Ag1 Rb2 S4 Ta1 (Fddd), electron carriers by HSE06 with spin–orbit coupling → peak τ-scaled power factor σS²/τ at 300 K 13 ×10¹⁰ W/(m K² s), peak τ-scaled power factor σS²/τ at 600 K 14 ×10¹⁰ W/(m K² s), peak τ-scaled power factor σS²/τ at 900 K 14 ×10¹⁰ W/(m K² s)
Cl1 O3 Se1 Tb1 (Pnma), at T = 300 K by DFT-r2SCAN → lattice thermal conductivity along the a axis within a single 100 nm grain 0.86 W/(m·K), single-grain lattice thermal conductivity κ_l (b axis, 100 nm grain) 2.7 W/(m·K), κ_L ∥ c (within one 100 nm grain) 1.4 W/(m·K)